Crystal & Symmetry & Case & Method & Distance between the film's outermost nuclei other than H [Å] & Shortest distance between two atoms other than H [Å] \\
\hline
zinc-blende Si0.5Ge0.5 & - & (110) face, 7.9 Å film, hydrogen-capped & DFT-PBE & 5.870 & 2.405 \\
R8 Ge & R-3 & (11-20) surface, 16.0 Å film, hydrogen-capped & DFT-PBEsol & 14.70 & 2.428 \\
2H-silicon carbide & - & (10-10) face, 5.3 Å film, hydrogen-capped & DFT-PBEsol & 3.506 & 1.873 \\
hexagonal diamond silicon & - & (10-10) face, 10.0 Å film, hydrogen-capped & DFT-PBE & 7.717 & 2.354 \\